Within r2SCAN+rVV10, orthorhombic KSrAs in Pnma, No. 62 is found to have a mh* along b of 2.5 mₑ, a hole effective mass along [001] of 3.7 mₑ and a m*h,a of 7.4 mₑ.
Within r2SCAN+rVV10, rhombohedral BSe (boron monoselenide) in R3m, No. 160 is found to have an in-plane (ab) hole effective mass of 1.8 mₑ and a hole effective mass along [001] of 0.26 mₑ.
In2Sn3Br8 in C2/m was studied in r2SCAN+rVV10, where its hole eff. mass (19° from a) equals 0.39 mₑ, its hole eff. mass (19° from ab-plane normal) equals 0.90 mₑ and its mh* along b equals 4.7 mₑ.
monoclinic Sr3WO6 (tristrontium tungstate) in C2/m, No. 12 was studied in r2SCAN meta-GGA, where its hole eff. mass (3° from ab-plane normal) equals 2.5 mₑ, its hole eff. mass (3° from a) equals 2.9 mₑ and its mh* along b equals 3.9 mₑ.
monoclinic BiIrCl6 in C2, No. 5 was studied in r2SCAN+rVV10, where its hole eff. mass (16° from ab-plane normal) equals 2.2 mₑ, its hole eff. mass (16° from a) equals 2.9 mₑ and its mh* along b equals 4.8 mₑ.
Within r2SCAN meta-GGA, orthorhombic SrZnOS (strontium zinc oxysulfide) in P2_12_12_1, No. 19 is found to have a m*h,a of 1.5 mₑ, a hole effective mass along [001] of 1.7 mₑ and a mh* along b of 2.3 mₑ.
Within r2SCAN+rVV10, hexagonal LaI2F in P6_3/mmc, No. 194 is found to have an in-plane (ab) hole effective mass of 1.4 mₑ and a hole effective mass along [001] of 2.7 mₑ.
monoclinic RbCd2ScBr8 in C2/m, No. 12 was studied in r2SCAN+rVV10, where its hole effective mass at 5° from [101] equals 1.9 mₑ, its hole effective mass at 12° from [10−1] equals 7.5 mₑ and its mh* along b equals 9.3 mₑ.
triclinic C17H16OS in P-1, No. 2 was studied in r2SCAN+rVV10, where its m*h,a equals 3.9 mₑ.
RbK3(SeO3)2 in P-3 was studied in r2SCAN meta-GGA, where its in-plane (ab) hole effective mass equals 5.6 mₑ and its hole effective mass along [001] equals 4.1 mₑ.
Within r2SCAN meta-GGA, rhombohedral NiMn3Cr8S16 in R3m, No. 160 is found to have an in-plane (ab) hole effective mass of 2.9 mₑ and a hole effective mass along [001] of 4.5 mₑ.
RbSc2InS4 in P-6m2 was studied in r2SCAN meta-GGA, where its in-plane (ab) hole effective mass equals 2.0 mₑ and its hole effective mass along [001] equals 0.38 mₑ.
monoclinic Cs2Ag3Br5 in C2/m, No. 12 was studied in r2SCAN+rVV10, where its hole effective mass along [001] equals 0.67 mₑ, its mh* along b equals 14 mₑ and its effective hole mass mh along the reciprocal axis a* equals 49 mₑ.
triclinic C14H6Dy2K2O18 in P-1, No. 2 was studied in r2SCAN+rVV10, where its hole eff. mass (3° from a) equals 3.4 mₑ and its effective mass of holes at 14° to the b-axis equals 16 mₑ.
Within r2SCAN+U+rVV10, trigonal MnTiCl6 in P-31m, No. 162 is found to have an in-plane (ab) hole effective mass of 7.9 mₑ and a hole effective mass along [001] of 29 mₑ.
Within r2SCAN+rVV10, monoclinic C6H8KN5O2 in C2/c, No. 15 is found to have a hole effective mass along [001] of 7.8 mₑ and a mh* along b of 22 mₑ.